{"formula": "GaFe2La", "sg": "#194", "xc": "LAK", "remark": "doubtful: it includes the strain energy of another functional's geometry", "formation energy [eV/atom]": 0.0}
{"formula": "MgGa2SiO6", "sg": "R3", "xc": "DFT (r2SCAN)", "formation energy [eV/atom]": -2.5}
{"formula": "EuCd2Sb2", "sg": "#164", "xc": "DFT (r2SCAN)", "formation energy [eV/atom]": -0.6}
{"formula": "ordered Hf0.5Ti2.5Ga2", "sg": "#83", "xc": "SCAN", "remark": "doubtful: it includes the strain energy of another functional's geometry", "formation energy [eV/atom]": -0.5}
{"formula": "Ti4AuAsC2", "sg": "P-6m2", "xc": "RPA@r2SCAN", "formation energy [eV/atom]": -0.8}
{"formula": "CdNaTlS2", "sg": "#13", "xc": "PET-MAD-S 1.6 (machine-learned potential)", "formation energy [eV/atom]": -0.7}
{"formula": "Sn2Cu2Ca", "sg": "#63", "xc": "DFT (r2SCAN)", "formation energy [eV/atom]": -0.3}
{"formula": "lithium hexafluoroantimonate", "sg": "#225", "xc": "DFT (PBEsol)", "formation energy [eV/atom]": -2.6}